DFT results

Formula & Case & Functional & Remark & ¹¹⁵In C_Q [MHz] & Quadrupolar asymmetry \\
\hline
amorphous InGaZnO4 (cooled at 270 K/ps) & In atom (bonded to 4 O; to 5 O without the defect; 2.53 Å from the defect) at an O vacancy (charge +2; the missing O was bonded to 2 In and 2 Zn; nearest metals Zn at 1.6 Å, Zn at 1.9 Å, In at 2.5 Å, In at 2.6 Å and Ga at 3.0 Å) & r2SCAN & such values missed their lab check, which had only other elements; a learned potential made the glass; includes a lasting rearrangement of the glass & 236 & 0.89 \\